Calculated properties

| Crystal | Space group | System | Functional | Remark | Result |
|---|---|---|---|---|---|
| diamond-cubic Ge | Fd-3m | As on Ge's site next to a vacancy of Ge, at the measured lattice, charge -1 | r2SCAN | the ground state's spin is unsure | Bader charge of one Ge atom 5.0 Å from the defect center -0.02 e; Bader charge of one Ge atom 5.8 Å from the defect center -0.02 e |
| an extra Ge atom in amorphous silicon oxycarbide with 9% C and no H | - | charge 0, mean over cells | r2SCAN | the glass is a bond-switching model | QTAIM charge of Ge at the start of migration 0.94 e; net spin moment at the initial site of the migration path 0.0 μ_B; nearest-neighbor distance of Ge in the initial state of migration 1.89 Å; host strain energy at the start of the migration path 3.89 eV |
| monoclinic ZrO2 | P21/c | Ge on Zr's site next to Si on Zr's site, charge 0, atom: Ge with 5 O at 1.82 to 1.95 Å, part of the defect | r2SCAN | - | ground-state partial charge on germanium from Bader analysis 2.45 e |
| dinickel silicide | Pnma, no. 62 | germanium at the silicon position | r2SCAN | - | partial charge on germanium from Bader analysis 0.17 e; atomic magnetic moment of germanium 0 μ_B; relaxation volume ΔV_rel 2.7 Å³; minimum Ge-Ni distance 2.33 Å |
| substitutional Ge on the W site in amorphous Ru46W28N26 | - | averaged over sites | r2SCAN | a learned potential made the glass | atoms-in-molecules (AIM) charge on Ge 0.68 e; volume enclosed by the zero-flux surfaces around Ge 12.3 Å³; local moment on the Ge atom 0 μ_B; nearest-neighbour distance from Ge 1.94 Å |
| an extra Ge atom in amorphous Si2N2O | - | charge 0, mean over cells | r2SCAN | a learned potential made the glass; the guest binds to a flaw of the glass in some cells | QTAIM charge of Ge at the start of migration 0.74 e; net spin moment at the initial site of the migration path 0.0 μ_B; nearest-neighbor distance of Ge in the initial state of migration 1.83 Å; host strain energy at the start of the migration path 4.72 eV |
| buckled-dimer Si0.5Ge0.5(100)p(2×2) surface without adsorbates | - | surface Ge atom (bonded to 2 Si and Ge, and to Si of the adsorbate; 0.4 Å below the adsorbate-free surface's top heavy atom) beside reacted Si2H6 (split into SiH3 (on Si) and SiH3 (on Ge)), 0.82 nm⁻² coverage | r2SCAN on r2SCAN+rVV10 geometries | one random arrangement of the alloy; other products may be lower | initial-state Bader charge of Ge (no core hole) -0.31 e; net Bader charge of the core-ionized germanium atom, core-hole charge included -0.97 e |
| rutile germanium dioxide | - | arsenic-antimony pair (As_Ge–Sb_Ge), defect charge of 0 | r2SCAN | - | Bader charge of one Ge atom 4.4 Å from the defect center 2.59 e |
| tantalum nitride | P-62m, no. 189 | Ge_i migration | r2SCAN | - | QTAIM (Bader) net atomic charge of Ge at the saddle point -0.07 e; magnetic moment of Ge at the transition state 0.02 μ_B; relaxation volume at the saddle point 24.4 Å³; closest Ge-N contact in the saddle-point configuration 1.84 Å; closest Ge-Ta contact in the saddle-point configuration 2.31 Å |